First-principles data

| Formula | Symmetry | Case | Functional | Result |
|---|---|---|---|---|
| In3GaSe3 | Pnnm | (011) face | r²SCAN+rVV10 | surface formation energy 0.46 J/m^2 |
| LiTa2O4N | Cmcm | - | r²SCAN | density ρ 7.45 g/cm3; E_hull (compound itself excluded from the hull) 73 meV/atom; cohesive energy of the solid 6.76 eV atom⁻¹ |
| CaHf3O7 | R-3m | (10-14) face | r²SCAN | surface formation energy 0.89 J/m^2 |
| CuAsTe | Pnma | compare: mixture | LDA against the same mixture relaxed again | LDA decomposition energy (compound minus competing-phase mixture) 12 meV/atom |
| Mg4HfPd4 | I4/mmm | - | r²SCAN | density ρ 7.63 g/cm3; E_hull (compound itself excluded from the hull) 13 meV/atom; cohesive energy of the solid 3.95 eV atom⁻¹; D(E_F) 0.32 per eV per atom |
| Cu2CdGe3S8 | P-4 | light: sun, lifetime: 1, gap: HSE06, bands: semilocal | a photovoltaic cell's simulation (drift-diffusion, with HSE06's gap and AMSET on r²SCAN's bands) | η_cell under solar irradiation 10.9 %; open-circuit voltage (V_OC) in sunlight 1.51 V; short-circuit responsivity under the solar spectrum 85 mA/W; FF under sunlight 85 % |
| AcAsS | Pnma | - | r²SCAN | ΔE_f -1.90 eV atom⁻¹ |
| Pd4Al | I4/m | (121) face, slab: large | RPBE | ΔE_H (RPBE) -0.33 eV; ΔE_O (RPBE) 0.71 eV; DFT-RPBE ΔΔE_ads(H − O) -1.04 eV |
| Na18LiSr2Mg19RhBi19 | P1 | - | r²SCAN+rVV10 | ΔE_f -0.51 eV atom⁻¹ |
| ordered MgSe0.75S0.25 | P-6m2 | - | HSE06 | computed E_gap 3.45 eV |
| Li2Hg3Cd6SnTe4Se8 | P-4 | - | G0W0@r²SCAN (with r²SCAN's spin-orbit coupling added) | computed lowest direct energy gap at the G0W0 level including spin–orbit interaction 1.26 eV; computed E_g,dir − E_g (G0W0+SOC) 0.00 eV |
| TaMoTeF15 | P-3 | - | G0W0@r²SCAN (with r²SCAN's spin-orbit coupling added) | computed lowest direct energy gap at the G0W0 level including spin–orbit interaction 6.70 eV; computed E_g,dir − E_g (G0W0+SOC) 0.04 eV |